Simulation summary

Crystal & Symmetry & Case & Theory & Result \\
\hline
MnPdPtNi & Pmmm & - & DFT-PBE & formation energy -0.24 eV per atom \\
CaMn$_{2}$S$_{3}$ & P$\bar{3}$m1 & - & DFT-PBEsol & density 3.750 g/cm³; mean distance to the nearest neighbour 2.591 Å; lattice constant a 3.729 Å; lattice constant c 9.048 Å; mean distance from the S site to its 6 nearest neighbours 2.632 Å \\
Zr2TaCo2Si3 & Cmc21 & - & DFT-PBEsol & lattice constant a 3.733 Å; lattice constant b 9.870 Å; lattice constant c 12.64 Å; density 8.067 g/cm³; mean distance to the nearest neighbour 2.408 Å; shortest distance from Zr to its first shell of neighbours 2.628 Å \\
NbReS4 & - & sheet & DFT-PBE & electron affinity 4.51 eV \\